Calculated properties

| Formula | Space group | System | Method | Remark | Result |
|---|---|---|---|---|---|
| zinc-blende indium monoarsenide | F4̄3m | N incorporated on the As sublattice, neutral, defect concentration 1 × 10²⁰ cm⁻³ | HSE06 (partly with r2SCAN force constants) + T-matrix and Boltzmann transport | the same calculation in r2SCAN missed its lab check | avg. phonon-defect scattering rate (ΔM only, f = 0.5 THz) 0.015 ns⁻¹; avg. phonon-defect scattering rate (ΔM only, f = 1 THz) 0.29 ns⁻¹; avg. phonon-defect scattering rate (ΔM only, f = 1.5 THz) 2.9 ns⁻¹; avg. phonon-defect scattering rate (ΔM only, f = 2 THz) 9.4 ns⁻¹ |
| diamond cubic elemental silicon | Fd3̄m | Ti substitutional, neutral, defect concentration 1 × 10²⁰ cm⁻³ | r2SCAN + T-matrix and Boltzmann transport | this method missed its lab check | avg. phonon-defect scattering rate (ΔM only, f = 1 THz) 0.014 ns⁻¹; avg. phonon-defect scattering rate (ΔM only, f = 1.5 THz) 0.077 ns⁻¹; avg. phonon-defect scattering rate (ΔM only, f = 2 THz) 0.29 ns⁻¹; avg. phonon-defect scattering rate (ΔM only, f = 3 THz) 3.2 ns⁻¹; avg. phonon-defect scattering rate (ΔM only, f = 4 THz) 21 ns⁻¹; avg. phonon-defect scattering rate (ΔM only, f = 6 THz) 15 ns⁻¹ |
| rutile SnO2 | P42/mnm | F on O's site, charge +1, no free-carrier scattering, 1e20 defects/cm³ | r2SCAN + T-matrix and Boltzmann transport | this method missed its lab check on dopants that give free carriers | avg. phonon-defect scattering rate (ΔM only, f = 1.5 THz) 0.00046 ns⁻¹; avg. phonon-defect scattering rate (ΔM only, f = 2 THz) 0.0014 ns⁻¹; avg. phonon-defect scattering rate (ΔM only, f = 3 THz) 0.0063 ns⁻¹; avg. phonon-defect scattering rate (ΔM only, f = 4 THz) 0.035 ns⁻¹; avg. phonon-defect scattering rate (ΔM only, f = 6 THz) 0.70 ns⁻¹; avg. phonon-defect scattering rate (ΔM only, f = 8 THz) 4.1 ns⁻¹ |
| zinc-blende GeSi | - | Mg incorporated on the Ge sublattice, ordered cell, defect charge -2, defect density 1e20 cm⁻³, scattering by free carriers not included | PBEsol (partly with r2SCAN force constants) + T-matrix and Boltzmann transport | the same calculation in r2SCAN missed its lab check on dopants that give free carriers; the change in the bonds probably reaches beyond the atoms calculated; the real, disordered material conducts heat much less well | avg. phonon-defect scattering rate (ΔM only, f = 0.5 THz) 0.0052 ns⁻¹; avg. phonon-defect scattering rate (ΔM only, f = 1 THz) 0.085 ns⁻¹; avg. phonon-defect scattering rate (ΔM only, f = 1.5 THz) 0.45 ns⁻¹; avg. phonon-defect scattering rate (ΔM only, f = 2 THz) 1.9 ns⁻¹; avg. phonon-defect scattering rate (ΔM only, f = 3 THz) 21 ns⁻¹; avg. phonon-defect scattering rate (ΔM only, f = 4 THz) 51 ns⁻¹ |
| B3 aluminium antimonide | - | Si incorporated on the Al sublattice, 1E20 defects/cc, defect charge +1, free-carrier scattering off | HSE06 (partly with r2SCAN force constants) + T-matrix and Boltzmann transport | the same calculation in r2SCAN missed its lab check on dopants that give free carriers | avg. phonon-defect scattering rate (ΔM only, f = 0.5 THz) 5.2e-06 ns⁻¹; avg. phonon-defect scattering rate (ΔM only, f = 1 THz) 0.00010 ns⁻¹; avg. phonon-defect scattering rate (ΔM only, f = 1.5 THz) 0.00097 ns⁻¹; avg. phonon-defect scattering rate (ΔM only, f = 2 THz) 0.0056 ns⁻¹; avg. phonon-defect scattering rate (ΔM only, f = 3 THz) 0.0072 ns⁻¹ |
| β-carborundum | - | Pt incorporated on the C sublattice, q = +1, S = 1/2, n_def = 1 × 10²⁰ cm⁻³, no scattering by free electrons or holes | HSE06 (partly with r2SCAN force constants) + T-matrix and Boltzmann transport | the same calculation in r2SCAN missed its lab check on dopants that give free carriers; leaves out scattering by the defect's spin or reorientation; from a small supercell, whose images affect the defect strongly | avg. phonon-defect scattering rate (ΔM only, f = 2 THz) 4.7 ns⁻¹; avg. phonon-defect scattering rate (ΔM only, f = 3 THz) 65 ns⁻¹; avg. phonon-defect scattering rate (ΔM only, f = 4 THz) 840 ns⁻¹; avg. phonon-defect scattering rate (ΔM only, f = 6 THz) 130 ns⁻¹; avg. phonon-defect scattering rate (ΔM only, f = 8 THz) 66 ns⁻¹; avg. phonon-defect scattering rate (ΔM only, f = 12 THz) 78 ns⁻¹ |
| wurtzite GaN | P63mc | Zn on Ga's site, charge -1, no free-carrier scattering, 1e20 defects/cm³ | HSE06 (partly with r2SCAN force constants) + T-matrix and Boltzmann transport | the same calculation in r2SCAN missed its lab check on dopants that give free carriers | avg. phonon-defect scattering rate (ΔM only, f = 1 THz) 0.00017 ns⁻¹; avg. phonon-defect scattering rate (ΔM only, f = 1.5 THz) 0.00088 ns⁻¹; avg. phonon-defect scattering rate (ΔM only, f = 2 THz) 0.0029 ns⁻¹; avg. phonon-defect scattering rate (ΔM only, f = 3 THz) 0.018 ns⁻¹; avg. phonon-defect scattering rate (ΔM only, f = 4 THz) 0.095 ns⁻¹; avg. phonon-defect scattering rate (ΔM only, f = 6 THz) 0.59 ns⁻¹ |
| ZB gallium monoarsenide | - | Br incorporated on the As sublattice, 1E20 defects/cc, defect charge +2, free-carrier scattering off | HSE06 (partly with r2SCAN force constants) + T-matrix and Boltzmann transport | the same calculation in r2SCAN missed its lab check on dopants that give free carriers | avg. phonon-defect scattering rate (ΔM only, f = 0.5 THz) 5.3e-05 ns⁻¹; avg. phonon-defect scattering rate (ΔM only, f = 1 THz) 0.0010 ns⁻¹; avg. phonon-defect scattering rate (ΔM only, f = 1.5 THz) 0.0073 ns⁻¹; avg. phonon-defect scattering rate (ΔM only, f = 2 THz) 0.053 ns⁻¹; avg. phonon-defect scattering rate (ΔM only, f = 3 THz) 0.10 ns⁻¹; avg. phonon-defect scattering rate (ΔM only, f = 4 THz) 0.033 ns⁻¹ |